First-principles data

When the etch step *WOF3 + *F → WOF4(g) (the W is an adatom, and takes F from the terrace) on W(110) at a terrace loading of 0.9 F/nm² (1.13 nm² supercell) is calculated with r2SCAN+rVV10, the W-F separation at the saddle point (bond formed in the reaction) is 2.07 Å, the W-F separation at the saddle point (bond broken in the reaction) is 3.35 Å and the lower bound on the magnitude of the transition-state imaginary frequency is 66 cm-1.